crystal & symmetry & case & method & remark & result \\
\hline
anatase-phase TiO2 with 2 In substituted for Ti and 2 H inserted interstitially in a cell of 8 formula units & - & most stable of the configurations tested, unstressed & PBEsol & the same calculation in r2SCAN+rVV10 missed its lab check; these methods wrongly put other TiO2 phases below rutile & relative energy (rutile = 0) 7.1 meV per formula unit \\
amorphous SiO2 with 4.1 OH per nm² & - & reaction O-H* + Ru(EtCp)2 → O-Ru(EtCp)* + EtCpH (Ru(EtCp)2 = bis(ethylcyclopentadienyl)ruthenium) at a full inhibitor layer of (dimethylamino)trimethylsilane (bound by SiMe3(NMe2) + H* → SiC3H9* + C2H7N; 2.8 per nm²), less one molecule per cell,, 1.45 nm² cell, gas at 10 Pa & transition-state theory on optB88-vdW//r²SCAN+rVV10 & not checked against measurements; one patch of a glass that a learned potential made; the slab has a lower form; with estimated vibrations & log10 of net reaction events per site per second at 150 °C, disregarding competing reactions -20.6; log10 of net reaction events per site per second at 250 °C, disregarding competing reactions -17.3; log10 of net reaction events per site per second at 350 °C, disregarding competing reactions -15.0 \\
Si–C cleavage reaction of Si(OH)2F-CH2SiH3 (a cluster modeling SiC or SiCO) with HF in water & - & microsolvated by 3 extra waters, 1 mol/L etchant, associative route, not the most favorable path found & r²SCAN-D4/SMD//B3LYP-D4 & this method missed its lab check & activation free energy at 25 °C (largest rise from the reactants or any earlier minimum) 139.0 kJ/mol \\
clean Ru(0001) & - & reaction Hf(NO3)4 → HfN4O12* (with its ring open) at a full inhibitor layer of aniline (bound by aniline → C6H6N* + ½ H2; 1.9 per nm²), less one molecule per cell,, 1.57 nm² slab cell, gas phase at 10 Pa & transition-state theory on rev-vdW-DF2//r²SCAN+rVV10 & not checked against measurements; from a constrained structure, not a true saddle; other bonds change too; with estimated vibrations & log10 of net reaction events per site per second at 150 °C, disregarding competing reactions 4.1; log10 of net reaction events per site per second at 250 °C, disregarding competing reactions 4.0; log10 of net reaction events per site per second at 350 °C, disregarding competing reactions 4.0 \\
cyclo[C(CH3)(O)CHCHCHCH](ads) → CH3C(O)CHCHCHCH(ads) on Rh(111) & - & - & r²SCAN+rVV10//rev-vdW-DF2 & the same calculation in rev-vdW-DF2 missed its lab check; the slab's lower magnetic state isn't used & forward barrier Ea,fwd, referenced to the adsorbed reactant 0.70 eV \\
Ti5Si3 & P63/mcm & Co migration by the vacancy mechanism, on Ti's site, paired with a vacancy of Ti & PBEsol on r²SCAN geometries & not checked against measurements; activation energies built on it missed their lab check & Em along [001] 2.61 eV; upper limit on the migration energy for diffusion in all three dimensions 3.53 eV; highest saddle-point energy for solute jumps, relative to the most stable solute–vacancy pair 2.45 eV \\
amorphous HfO2 film surface with an areal OH density of 6.7/nm² & - & reaction HfCl4 → HfCl3* + Cl* at a full inhibitor layer of ethanethiol (bound by EtSH + OH* → C2H5S* + H2O; 3.3 per nm²), A = 1.19 nm² per cell & ωB97M-V//r²SCAN+rVV10 & not checked against measurements; one patch of a glass that a learned potential made; the top may be a constrained point on the way into the layer & transition-state level, with the zero of energy at the separated reactants -0.47 eV; ΔETS = ETS(with inhibitor) − ETS(without inhibitor), best site on each surface 2.08 eV \\
surface-bound cyclohexa-1,3-diene on the (0001) facet of Co & - & chd: 1,3-cyclohexadiene & RPBE//rev-vdW-DF2 & the same calculation in rev-vdW-DF2 missed its lab check & energy of adsorption (negative = exothermic) 0.02 eV; E_form using CH4 gas and H2 gas as references 7.28 eV \\
aqueous In-O scission with HF2⁻ as the etching species (InF2(H2O)-OIn(OH)2(H2O) cluster for In2O3) & - & 3 additional explicit H₂O, etchant at 1 mol L⁻¹, path starting with binding of the new group at the metal center & LC-ωPBE-D3(BJ)/SMD//B3LYP-D4 & this method missed its lab check; the change with temperature is unreliable; the metal has fewer neighbors than in many solids, so may react far more easily than its film; the metal may hold too few waters; ωB97M-V's barriers on metals are below measured ones; forms with a further bridge, which can be much lower, were left out & log10 of the Eyring rate constant per bond (s⁻¹) at 80 °C and 1 M etchant 5.1 \\
gas-phase dissociative ionization e⁻ + WO2H(OiPr) → WO2(OiPr)⁺ + H + 2 e⁻ & - & - & B2GP-PLYP-D3(BJ)//ωB97X-D3(BJ) & not checked against measurements & reaction threshold energy from thermochemistry at 0 K 11.73 eV \\
amorphous In-Ga-Zn-O (In:Ga:Zn = 3:1:1) & - & O atom (bonded to 3 In and 1 Zn at 1.95 to 2.47 Å), undefected host, quenched structure no. 1 & LAK on r²SCAN geometries & such values missed their lab check; a learned potential made the glass & oxygen-17 quadrupolar coupling C_Q 2.00 MHz \\
amorphous In-Ga-Zn-O (In:Ga:Zn = 5:1:3) & - & O atom (bonded to 3 In; 3.66 Å from the defect) at an O vacancy holding one H (charge -1; as H on metal; the missing O was bonded to 3 In and 1 Zn; nearest metals In at 1.9 Å, Zn at 2.3 Å, In at 2.3 Å, In at 2.5 Å and In at 3.7 Å) & r²SCAN & not checked against measurements; a learned potential made the glass; it may ionize in a larger cell; metals trap two of the electrons, and in HSE06 such forms are almost never as stable as charge +1; without the cell's charged background, about 0.2 eV higher per unit of positive charge; with the core hole its sign may differ & initial-state O 1s binding energy relative to the average for oxygen in the defect-free film -0.02 eV; initial-state O 1s core-level binding energy shift relative to the same atom in the defect-free structure 0.14 eV \\
amorphous Si2N2O surface model with NH2, OH and NH groups at respective areal densities of 1.7, 3.4 and 3.4 nm⁻² & - & reaction O-H* + MoCl5 → O-MoCl4* + HCl at a full inhibitor layer of (dimethylamino)trimethylsilane (bound by SiMe3(NMe2) + H* → SiC3H9* + C2H7N; 2.5 per nm²), 1.18 nm² slab cell, gas phase at 10 Pa & transition-state theory on HSE06-D3(BJ)//r²SCAN+rVV10 & not checked against measurements; its edge-sharing tetrahedra may be unusually reactive; its electronic state is in doubt; one patch of a glass that a learned potential made; the slab has a lower form; with estimated vibrations & lg(k/s⁻¹) for the reaction starting from the adsorbed state, 400 °C -4.5 \\
Mg-Ti co-doped wurtzite GaN with 16.7% Mg and 16.7% Ti on the cation sites & - & zero pressure, one Ga32Mg8Ti8N48 SQS, single-domain state & HSE06 & the same calculation in r2SCAN+rVV10 missed its lab check & d33 5.3 pm/V; d31 -2.2 pm/V; d15 -2.5 pm/V; effective piezoelectric coefficient d33,f of a clamped film along c 3.69 pm/V \\
amorphous In-Ga oxide (In:Ga = 3:1) & - & metal atom (of those within 4 Å) whose 1s level changes most at an O vacancy (charge +2) & r²SCAN ΔSCF & not checked against measurements; a learned potential made the glass; without the cell's charged background, about 0.2 eV higher per unit of positive charge; some sites include a lasting rearrangement of the glass & In 3d ⟨ΔEb⟩ over the 7 sites with bonds to 5 O (zero at the mean In binding energy of the film without defects) 0.20 eV; In 3d ⟨ΔEb⟩ over the 3 sites with bonds to 6 O (zero at the mean In binding energy of the film without defects) 0.34 eV \\
IrH(PF3)4 on P/Ir(111) at an P precoverage of 5.0 atoms/nm² & - & in-plane cell area 1.61 nm² & optB88-vdW//rev-vdW-DF2 & the same calculation in rev-vdW-DF2 missed its lab check on clean surfaces; an adsorbed state may be short-lived & adsorption energy penalty vs. the clean surface (positive = weaker binding) 0.08 eV \\
cubic wolfram (W) & Im-3m & random distribution of P on the W sublattice, N_defects/N_sites = 12.0/100 & PBEsol & - & root-mean-square displacement of atoms from their ideal lattice positions 0.13 Å; largest principal strain against the perfect crystal at equal volume (in any cell, uncertain by up to 2 points) 0.8 % \\
β-ZrF4 (-111) facet & - & reaction Zr* + 4 F* + Al(CH3)3(g) → Zr vacancy + ZrF3(CH3)(g) + AlF(CH3)2(g) at a top Zr atom (originally bonded to 6 F), surface area of 1.80 nm² per cell & rev-vdW-DF2//r²SCAN+rVV10 & r2SCAN+rVV10 missed its lab check on which materials etch & energy change of the overall reaction per etched atom 2.25 eV \\
Si(111), with one CH3 on each top Si atom & - & recoil ejection of Si(CH3) from the surface, individual trajectory after a 8.971 eV surface-normal kick toward the vacuum on Si(CH3) as a whole, linked to the slab by 3 Si–Si bonds, its Si located 2.30 Å below the uppermost atom, 1.15 nm² cell at 0 K & r²SCAN molecular dynamics & - & magnetisation integrated within the Si(CH3) group's atomic spheres at t = 120.76 fs 0.30 μB; magnetisation integrated within the Si(CH3) group's atomic spheres at t = 152.26 fs 0.31 μB \\
N on O's site in amorphous In-Ga-Zn oxide (In:Ga:Zn = 1:4:1) & - & - & HSE06 & a learned potential made the glass; not checked against measurements, and a related check on crystals missed & std. dev. of ΔEr among sites (O vacancy filling, reactant ½N2, charge state 0 to -1, Fermi level at the CB minimum) 0.54 eV; std. dev. of ΔEr among sites (O vacancy filling, reactant ½N2, charge state +2 to -1, Fermi level at the CB minimum) 0.74 eV \\
cubic rhodium aluminide (RhAl) & Pm-3m & V_Rh–F complex, F adjacent to 2 Al & r²SCAN & - & smallest ħω of the three localized F modes in a rigid host lattice 24 meV; F vibrational energy ħω (middle of three modes, frozen host lattice) 26 meV; energy of the highest of the three local vibrational modes of F in a frozen host lattice 31 meV \\
gaseous TaS⁺ & - & triplet, cation of: tantalum monosulfide & ωB97M-V//ωB97X-D3(BJ) & the singlet is spin-contaminated, so the true gap is probably about twice this; a ground state's spin is unsure & S–T gap E_singlet − E_triplet (without ZPVE) 0.01 eV \\
the gas-phase reaction PtO2 → Pt + O2 & - & - & PBE0-D3(BJ) & the same calculation in ωB97M-V missed its lab check on main-group barriers & single-step activation enthalpy at 298 K 357.9 kJ/mol; one-step entropy of activation (298 K, 1 bar) 12 J/(mol K) \\
orthorhombic (Pca2_1) Hf0.5Zr0.5O2(001) ferroelectric capacitor with Mo(110) electrodes at zero bias & - & 8 cation planes thick, ordered alloy, bcc Mo strained to fit the film, abrupt single-domain model, polarization counted from cubic fluorite, with 1 O removed for each outermost cation at its top interface, polarized away from the top interface & RPBE on r²SCAN+rVV10 geometries & not checked against measurements & out-of-plane electric field Ez inside the film (negative if antiparallel to P) 0.9 MV/cm \\
3C-SiC & F-43m & Te on C's site, charge +1, 1 unpaired electron, no free-carrier scattering, 1e20 defects/cm³ & HSE06 (partly with r²SCAN force constants) + T-matrix and Boltzmann transport & the same calculation in r2SCAN missed its lab check on dopants that give free carriers; the defect's scattering is probably a little low; leaves out scattering by the defect's spin or reorientation; may not be converged in the phonon mesh & phonon thermal conductivity degradation (T = 300 K) 66 %; 1/κ_defective − 1/κ_pristine at 300 K 3.7 m K/kW \\
alpha-aluminum(III) oxide & - & interstitial copper atom, net charge +1 per defect, number density 1 x 10^20/cm^3, scattering by free charge carriers excluded & HSE06 (partly with r²SCAN force constants) + T-matrix and Boltzmann transport & the same calculation in r2SCAN missed its lab check on dopants that give free carriers; the defect's scattering is probably a little low & mean defect scattering rate of 2 THz phonons 8.3 ns⁻¹; mean defect scattering rate of 3 THz phonons 8.5 ns⁻¹; mean defect scattering rate of 4 THz phonons 52 ns⁻¹; mean defect scattering rate of 6 THz phonons 97 ns⁻¹; mean defect scattering rate of 8 THz phonons 130 ns⁻¹; mean defect scattering rate of 12 THz phonons 150 ns⁻¹ \\
gas-phase reaction RhCp(C4H6) → RhCp + butadiene & - & C4H6: butadiene & PBE0-D3(BJ) & - & shortest Rh-C separation between the reactant's central atom and its leaving ligand 2.091 Å; longest Rh-C(leaving ligand) distance in the reactant geometry 2.121 Å; total Wiberg-Mayer bond order to the leaving ligand 1.88; QTAIM charge of the leaving ligand in the reactant -0.25 e; vertical bond dissociation energy, electronic energy only 517 kJ/mol \\
Si32P4O74 model of phosphosilicate glass with one phosphorus atom per eight silicon atoms & - & one Ne atom, most favorable site in one cell, center to nearest glass atom 2.96 Å before insertion, shortest contact after insertion 2.97 Å for Ne–O & r²SCAN on r²SCAN+rVV10 geometries & not checked against measurements; the glass is a bond-switching model & gas insertion energy E_ins (w.r.t. the free gas, negative for binding) -0.06 eV \\
monoclinic ordered Ga0.125Al0.875N & Cm & chromium replacing gallium, ordered alloy & DD-RSH-CAM & - & d_min(Cr–N), q = +1 1.85 Å; off-center displacement of Cr (charge state +1) 0.03 Å; d_min(Cr–N), q = 0 1.95 Å; off-center displacement of Cr (charge state 0) 0.06 Å; d_min(Cr–N), q = -1 2.04 Å; off-center displacement of Cr (charge state -1) 0.01 Å \\
the gas-phase ion-pair formation e⁻ + ZnF → Zn⁺ + F⁻ + e⁻ & - & - & B2GP-PLYP-D3(BJ)//ωB97X-D3(BJ) & not checked against measurements & reaction threshold energy from thermochemistry at 0 K 8.86 eV \\
O at the Cu Σ3 (112)[1-10] symmetric tilt GB (fcc) & - & 0.63 nm² per solute atom & r²SCAN & only its sign was checked against measurements & Rice-Wang strengthening energy per solute atom (positive = strengthening, negative = embrittling), solute in its most stable site on either fracture surface -1.27 eV; areal change in separation energy caused by the solute, for the most favorable site on either fracture surface -0.32 J m-2 \\
gaseous TeO2F2 & - & name: difluorodioxotellurium & ωB97M-V//ωB97X-D3(BJ) & - & weight of O-centered 2p orbitals in the relaxed anion's excess-electron orbital 40 %; weight of F-centered 2p orbitals in the relaxed anion's excess-electron orbital 20 %; weight of Te-centered 5s orbitals in the relaxed anion's excess-electron orbital 19 %; weight of Te-centered 5p orbitals in the relaxed anion's excess-electron orbital 16 %; added-electron orbital character not attributable to occupied free-atom shells (geometry-optimized anion) 5 %; rms radius of the added electron's orbital at the anion equilibrium geometry 1.9 Å \\